DFT results

TASK run on Ga_i point defect near the interface of a-Al2O3 on a-InGa3Zn2O8, 6.8 Å into the amorphous InGa3Zn2O8 from interface 1, bonded to 4 O at charge +3, bonded to 1 In + 3 O at charge +1 (remark: one site in one model; the glass itself may hold the carrier; not converged with the cell's size; the same calculation in HSE06 missed its lab check) finished: transition level above valence band of amorphous InGa3Zn2O8 (+3/+1) = 2.39 eV
r²SCAN run on Zn on Hf's site near the interface of amorphous HfO2 on amorphous InGa3Zn2O8, 2.5 Å into the amorphous HfO2 from interface 2, at a site bonded to 6 O (remark: one site in one model; the glass itself may hold the carrier; includes a wider rearrangement of the stack; involves a charge at which the stack's own anions bond to each other; not converged with the cell's size; the same calculation in HSE06 missed its lab check) finished: transition level above valence band of amorphous InGa3Zn2O8 (+2/0) = 0.29 eV, transition level above valence band of amorphous InGa3Zn2O8 (0/-2) = 0.81 eV